Calculated properties

Within r2SCAN+U, orthorhombic rubidium vanadium fluoride (RbVF$_{4}$) (space group Cmmm, No. 65) is found to have a pressure derivative of the band gap of -10.0 meV/GPa, a theoretical volume deformation potential of the band gap a$_{V}$ of 0.53 eV, a theoretical V(∂E$_{g}$^dir/∂V) of 0.38 eV, a logarithmic volume derivative of the magnetic moment of 0.08 and an inverse volume compressibility of 53.1 GPa.
Within r2SCAN+rVV10, K2MnS2 (space group Ibam) is found to have a pressure derivative of the band gap of 131 meV/GPa, a theoretical volume deformation potential of the band gap a$_{V}$ of -3.98 eV, a theoretical V(∂E$_{g}$^dir/∂V) of -3.68 eV, a logarithmic volume derivative of the magnetic moment of 0.16 and an inverse volume compressibility of 30.4 GPa.
Within r2SCAN+rVV10, monoclinic C$_{10}$H$_{8}$Ag$_{3}$ClN$_{2}$O$_{4}$S$_{2}$ (space group C2/c, No. 15) is found to have a pressure derivative of the band gap of -73.3 meV/GPa, a theoretical volume deformation potential of the band gap a$_{V}$ of 1.51 eV, a theoretical V(∂E$_{g}$^dir/∂V) of 1.48 eV and an inverse volume compressibility of 20.6 GPa.
Within r2SCAN+rVV10, BaLaAuSe2S (space group Cmcm) is found to have a pressure derivative of the band gap of -28.3 meV/GPa, a theoretical volume deformation potential of the band gap a$_{V}$ of 1.49 eV, a theoretical V(∂E$_{g}$^dir/∂V) of -1.18 eV and an inverse volume compressibility of 52.8 GPa.
Within r2SCAN+rVV10, triclinic C$_{15}$H$_{12}$O$_{2}$S (space group P$\bar{1}$, No. 2) is found to have a pressure derivative of the band gap of -76.4 meV/GPa, a theoretical volume deformation potential of the band gap a$_{V}$ of 0.89 eV, a theoretical V(∂E$_{g}$^dir/∂V) of 1.10 eV and an inverse volume compressibility of 11.7 GPa.
Within r²SCAN, orthorhombic barium scandium gallium oxide (Ba$_{2}$ScGaO$_{5}$) (space group Imma, No. 74) is found to have a pressure derivative of the band gap of 7.4 meV/GPa, a theoretical volume deformation potential of the band gap a$_{V}$ of -0.85 eV, a theoretical V(∂E$_{g}$^dir/∂V) of -0.85 eV and an inverse volume compressibility of 115 GPa.
Ba2HfMoO6 (space group I4/mmm) was studied in r2SCAN+U, where its pressure derivative of the band gap equals -12.1 meV/GPa, its theoretical volume deformation potential of the band gap a$_{V}$ equals 2.08 eV, its theoretical V(∂E$_{g}$^dir/∂V) equals 1.73 eV, its logarithmic volume derivative of the magnetic moment equals 0.35 and its inverse volume compressibility equals 172 GPa.
trigonal yttrium chromium tantalum oxide (YCrTaO$_{6}$) (space group P$\bar{3}$1c, No. 163) was studied in r2SCAN+U, where its pressure derivative of the band gap equals 4.7 meV/GPa, its theoretical volume deformation potential of the band gap a$_{V}$ equals -0.78 eV, its theoretical V(∂E$_{g}$^dir/∂V) equals 0.04 eV, its logarithmic volume derivative of the magnetic moment equals 0.35 and its inverse volume compressibility equals 165 GPa.